PBEsol gives the band of the Si-O stretch of OH bonded to Si (mixed with the bend of OH bonded to Si; motion of the slab's own bonds; the lower in wavenumber of 2 such; one mode per cell) at the reacting site before the step O-MoCl4* + H2O → O-MoCl3(OH)* + HCl (earlier: MoCl5 binds at O-H and loses Cl as HCl) on α-cristobalite SiO$_2$(101) surface with 4.9 single silanol groups per nm² (in-plane cell area of 1.6 nm²) (remark: not checked against measurements) an I$_{IR}$ per cell (E ⊥ surface) of 31 km/mol.